Task: estimate the LAK with a full core hole on r²SCAN geometries result for an O atom (neighbours Zn at 1.97 Å (which has 4 O), In at 2.06 Å (5 O), In at 2.12 Å (5 O)) in amorphous In-Ga-Zn-O (In:Ga:Zn = 2:1:1) (defect-free quenched configuration #1, spectral broadening 1 eV, measured ZnO peak used as the energy calibration standard) (remark: not checked against measurements; a learned potential made the glass).
Answer: O K-edge σ$_{abs}$ at peak 1 of 4 0.93 Mb, maximum cross-section σ$_{max}$ of O K-edge absorption peak 2 of 4 0.70 Mb, oxygen K-edge X-ray absorption cross section at peak 3 of 4 0.66 Mb and σ$_{peak}$ (O K-edge, peak 4 of 4) 0.33 Mb

Task: estimate the r²SCAN with half a core hole result for an O atom (neighbours Ga at 1.83 Å (which has 4 O), Ga at 1.91 Å (5 O), Ga at 1.94 Å (5 O)) in amorphous Ga2O3 (defect-free, quenched sample 3, 1 eV broadening, energy scale calibrated to ZnO's measured peak) (remark: not checked against measurements; a learned potential made the glass).
Answer: O K-edge σ$_{abs}$ at peak 1 of 3 1.30 Mb, maximum cross-section σ$_{max}$ of O K-edge absorption peak 2 of 3 0.78 Mb and oxygen K-edge X-ray absorption cross section at peak 3 of 3 1.10 Mb